DFT results

1. intermetallic Mg6RhPt (space group C2/m), neutral Rh vacancy (V_Rh), 32-atom cell, from the pure elements: GGA-PBEsol energy of formation 1.17 eV
2. V2SnPtS7Te (space group Cm): r2SCAN meta-GGA average volume per atom 21.4 Å³/atom
3. V5BGe3 (space group P6_3/mcm), Ti at the vanadium position (Ti_V) (8-fold site), 1 in 20: GGA-PBEsol electronic density of states near the Fermi level (within about 0.4 eV) 0.700 states/eV per atom
4. scandium platinum iridium germanide (Sc2Pt3IrGe4) (space group C222), Sn at the Ge position (Sn_Ge) (site 1 of 3), 1 in 12: GGA-PBEsol substitution energy 0.27 eV
5. lithium thallium selenide (LiTlSe2) (space group I-42d), (110) slab, 6.3 Å film: HSE06 hybrid DFT computed smallest direct gap 2.137 eV
6. lithium scandium ruthenium oxide (LiSc2RuO6) (space group P2_1/c): vdW-DF2 (remark: not the ground state) largest atomic spin magnetic moment 1.942 μ_B
7. rubidium cadmium tin chloride (Rb2CdSnCl6) (space group R-3), (10-10) slab, 6.6 Å film: rVV10 surface formation energy 0.26 J/m2
8. gallium aluminum antimonide (Ga2Al3Sb5) (space group I-4m2), (100) slab, 6.5 Å film: HSE06 hybrid DFT electron affinity 4.64 eV
9. CdBiSb (space group P3m1), (11-20) surface, 12.8 Å film: r2SCAN meta-GGA vacuum work function 4.33 eV
10. Be2SnSiP4(100) surface (space group I-4), 5.2 Å film: HSE06 hybrid DFT computed band gap 0.72 eV
11. HgAsP (space group R3m): r2SCAN meta-GGA c33 20.69 GPa, c44 3.08 GPa, ν (Hill average) 0.266
12. Ti4Hf3C3N4 (space group I4mm): rev-vdW-DF2 (remark: doubtful: it includes the strain energy of another functional's geometry) formation energy -1.61 eV per atom
13. epsilon-molybdenum(VI) oxide, Si at the O position (Si_O) (site 3 of 3), 1 in 24: DFT-LDA computed energy gap between occupied and unoccupied states 0.000 eV
14. titanium iridium germanide (Ti3Ir2Ge3) (space group P-62m), (10-10) slab, 18.3 Å film: optB88-vdW vacuum work function 4.88 eV
15. strontium tungstate (space group C2/c), Au at the W position (Au_W), 1 in 4: PBEsol+SOC (remark: doubtful: the moment doesn't fit the electron count, so bands are partly filled on this k-mesh) total spin moment ms of the cell 2.762 μ_B, largest atomic spin magnetic moment 0.563 μ_B, magnitude of the largest atomic orbital magnetic moment 0.033 μ_B
16. gadolinium disulfide(001) surface (space group P2_1/c), 3.9 Å film: PBEsol+SOC computed band gap 1.50 eV
17. intermetallic ZrIr2In (space group I4/mmm), Al at the In position (Al_In), 1 in 8: r²SCAN+SOC electronic density of states near the Fermi level (within about 0.4 eV) 0.252 states/eV per atom
18. SrHN(001) surface (space group Cmcm), 13.6 Å film: SCAN electron affinity 1.19 eV
19. SrLu2F8 (space group C2/m): r2SCAN meta-GGA average volume per atom 12.8 Å³/atom
20. Pb2Cd2S3Te (space group Pm), neutral Cd vacancy (next to 3 S and 1 Te), 32-atom cell, from the pure elements: GGA-PBEsol (remark: doubtful) energy of formation 2.15 eV
21. Sr2Pt4Zn3Ga (space group C222), Au substituting for Zn (4-fold site), 1 in 9: GGA-PBEsol electronic density of states near the Fermi level (within about 0.4 eV) 0.316 states/eV per atom
22. intermetallic LaRuCo2(11-20) surface (space group R3m), 6.2 Å film: HSE06 hybrid DFT computed band gap 0.00 eV
23. tricopper silicide, (0001) surface slab, about 8 Å thick: r2SCAN meta-GGA electronic density of states near the Fermi level (within about 0.2 eV) 0.258 states/eV per atom
24. Zn3STe2 (space group C222), Al substituting for Zn (next to 4 Te), 1 in 12: r²SCAN+D3(BJ) (remark: doubtful) total spin moment ms of the cell 0.176 μ_B, largest atomic spin magnetic moment 0.031 μ_B